r²SCAN run on PdTa in contact with a-Al₂O₃ (remark: a learned potential made the glass) finished: work function of the parted electrode = 4.29 eV, unrelaxed work of separation = 1.50 J/m²
r²SCAN run on Ba₃Nb in contact with a-HfSiO₄ (remark: a learned potential made the glass) finished: work function of the parted electrode = 2.32 eV
r²SCAN run on Hf3Tl on amorphous ZrO2 (remark: a learned potential made the glass) finished: work function of the parted electrode = 3.59 eV, unrelaxed work of separation = 3.16 J/m²
r²SCAN run on Ti₃Nb in contact with a-ZrO₂ (remark: a learned potential made the glass) finished: work function of the parted electrode = 3.66 eV, unrelaxed work of separation = 4.56 J/m²
r²SCAN run on Nb₃Cu in contact with a-ZrO₂ (remark: a learned potential made the glass) finished: work function of the parted electrode = 3.87 eV, unrelaxed work of separation = 2.94 J/m²
r²SCAN run on PdZr in contact with a-Al₂O₃ (remark: a learned potential made the glass) finished: work function of the parted electrode = 3.54 eV, unrelaxed work of separation = 2.79 J/m²
r²SCAN run on Sn₃Sc in contact with a-Al₂O₃ (remark: a learned potential made the glass) finished: work function of the parted electrode = 3.47 eV, unrelaxed work of separation = 1.29 J/m²
r²SCAN run on Pd₃Ca in contact with a-HfO₂ (remark: a learned potential made the glass) finished: work function of the parted electrode = 2.93 eV, unrelaxed work of separation = 2.33 J/m²